First-principles data

tetragonal SrTiO3 (space group I4/mcm), Ru on Ti's site, charge 0, spin 1, about C1 symmetry, nucleus: Ru with 6 O at 1.90 to 2.01 Å, part of the defect and with the most spin by HSE06 (remark: transition-metal guests' couplings missed their lab check; some of the distortion may be the host's own; the orbital term is left out, and may be large) -> ¹⁰¹Ru isotropic hyperfine constant 72.6 MHz, ¹⁰¹Ru uniaxial hyperfine parameter (A∥ − A_iso)/2 -17.9 MHz